Computed values

ordered In$_{0.5}$Al$_{0.5}$As (Amm2, no. 38), neutral As vacancy (next to 3 Al, 1 As and 1 In), 48-atom cell by HSE06 hybrid DFT → density of states within about 0.4 eV of the Fermi energy 0.253 states/eV per atom
SrCa$_5$Pt$_3$Li$_3$ (Cm, no. 8) by r2SCAN-L → density of states within about 0.4 eV of the Fermi energy 0.554 states/eV per atom
RuRh2 (P-3m1), (11-20) surface, 4.0 Å film by BLYP → WF 3.9 eV
Ru$_3$Co (P6$_3$/mmc, no. 194), (10$\bar{1}$0) slab, 4.6 Å film by vdW-DF3-opt1 → surface formation energy 3.2 J m⁻²
Sc$_3$Rh$_2$In$_3$ (P$\bar{6}$2m, no. 189) by vdW-DF-C09 → density of states within about 0.4 eV of the Fermi energy 0.634 states/eV per atom
V$_2$GaC MAX phase, Cu atom occupying a Ga lattice site, 1 in 8 by r2SCAN meta-GGA → density of states within about 0.4 eV of the Fermi energy 0.566 states/eV per atom
Ag$_8$Ge (I4/mmm, no. 139), (100) slab, 4.3 Å film by PET-OMat-S (machine-learned potential) → surface formation energy 0.9 J m⁻²
HfPt$_2$S$_2$Se$_4$ (P3m1, no. 156), neutral S vacancy (next to 3 Hf), 36-atom cell by rVV10 → density of states within about 0.4 eV of the Fermi energy 0.296 states/eV per atom
Ag$_2$Te$_2$Se (C2/m, no. 12), (001) slab, 17.1 Å film by GGA-PBEsol → calculated energy gap 0.0 eV
HgGaAlS$_3$Se (P1, no. 1), Tl atom occupying a Hg lattice site, 1 in 5 by r2SCAN+rVV10 → calculated largest E$_g$ near the Fermi energy 1.084 eV, calculated energy of the lowest unoccupied state relative to the highest occupied state 0.065 eV
CaPdPtGe$_2$ (P4/nmm, no. 129) by DFT-LDA (remark: doubtful: it includes the strain energy of another functional's geometry) → formation energy from the elements -0.8 eV per atom
TiNbZn$_4$ (F$\bar{4}$3m, no. 216), Ga atom occupying a Zn lattice site, 1 in 16 by HSE06 hybrid DFT → density of states within about 0.4 eV of the Fermi energy 0.689 states/eV per atom